| compound | space group | system | method | remark | N↑ − N↓ in the atom's Voronoi cell [electrons] | p-projected spin magnetization within the atom's PAW sphere [electrons] | d-projected spin magnetization within the atom's PAW sphere [electrons] | f-projected spin magnetization within the atom's PAW sphere [electrons] |
|---|---|---|---|---|---|---|---|---|
| HfO2 | Pca21 | C on O's site next to La on Hf's site, charge 0, spin 1/2, on the O site with 4 Hf at a mean 2.18 Å, about C1 symmetry, nucleus: La with 7 O at 2.28 to 2.77 Å and 1 C at 2.58 Å, part of the defect, 2.58 Å from the atom with the most spin | DFT-HSE06 | the electron may be partly the host's own | 0.016 | 0.002 | 0.006 | 0.003 |